| Formula | Symmetry | System | Functional | Remark | Result | experimental value |
|---|---|---|---|---|---|---|
| Cu$_{2}$MgY$_{2}$ | P4/mbm, tetragonal | - | r2SCAN | - | ΔH$_{f}$ -0.23 eV atom⁻¹ | - |
| Ba2ScMoO6 | I4/mmm | - | r²SCAN+U | - | shear modulus G 89 GPa; Young's modulus 226 GPa | - |
| InLa$_{9}$Te$_{14}$(001) surface | P1, triclinic | - | r²SCAN+rVV10 | may be polar | surface energy σ 0.51 J m-2 | - |
| Ni$_{2}$ScSi$_{2}$(103) surface | I4/mmm, tetragonal | - | r2SCAN | - | S adsorption energy (r2SCAN) -2.24 eV | - |
| V$_{2}$Cd$_{3}$O$_{8}$ | Pmc2$_{1}$, orthorhombic | - | r2SCAN | - | D$_{calc}$ 5.17 g/cm³; decomposition energy ΔE$_{d}$ (compound minus competing phases) 20 meV atom⁻¹; E$_{coh}$ per atom 4.73 eV atom⁻¹ | - |
| Hg24Cd7MnSe32 | Cm | - | r²SCAN+rVV10 | - | shear modulus G 12 GPa; Young's modulus 34 GPa | - |
| Al$_{3}$Pd$_{2}$Gd | P6/mmm, hexagonal | - | r²SCAN, from the Fermi surface | - | average plasma frequency 4.86 eV | - |
| PdCoZr$_{4}$(111) surface | I422, tetragonal | - | r2SCAN | - | E$_{vac}$ − E$_{F}$ 3.63 eV | - |
| Ca$_{2}$PF | Pmmn, orthorhombic | - | r2SCAN | - | bulk modulus 60 GPa | - |
| Hg$_{3}$Zr$_{10}$Sb$_{3}$ | P$\bar{6}$2m, hexagonal | - | r2SCAN | - | V/N 22.4 Å³ per atom | - |
| Pd$_{6}$Ca$_{5}$Ge$_{6}$ | Im$\bar{3}$m, cubic | - | RPBE | +0.98 eV on another face | RPBE adsorption energy of H relative to that of CO 0.76 eV | - |
| Pr$_{2}$O$_{2}$S | P$\bar{3}$m1, trigonal | - | the study of doping limits (r²SCAN, against HSE06's band edges) | - | p-type pinning level E$_{pin}$ − E$_{VBM}$ 0.52 eV; n-type Fermi-level limit below E$_{C}$ -0.57 eV | - |
| liberite (BeLi$_{2}$SiO$_{4}$) | - | - | HSE06 | - | calculated direct band gap 8.32 eV; D$_{calc}$ 2.72 g/cm³; decomposition energy ΔE$_{d}$ (compound minus competing phases) -34 meV atom⁻¹ | density = 2.69 g/cm³ (liberite, from X-ray cell) |
| Er2PdGa3 | Cm | (20-1) surface, slab: large | RPBE | - | N adsorption energy (RPBE) -1.04 eV; ΔE$_{ads}$(NH$_{2}$) at the RPBE level -0.93 eV; RPBE adsorption energy of N relative to that of NH$_{2}$ -0.12 eV | - |
| ZnAg$_{16}$B$_{15}$Se$_{32}$(103) surface | I$\bar{4}$, tetragonal | - | r2SCAN | - | surface energy σ 0.31 J m-2 | - |
| AuSO$_{4}$ | Pbca, orthorhombic | Nb-on-S substitution (NbS) | the study of a defect in HSE06 (with r²SCAN+rVV10's lattice and size correction) | - | donor ionisation energy E$_{C}$ − E$_{D}$ calculated with HSE06 1.97 eV; acceptor transition level of the defect above the valence band maximum (HSE06) 1.82 eV; deepest defect transition level measured from the nearer of the VBM and CBM (HSE06) 1.43 eV | - |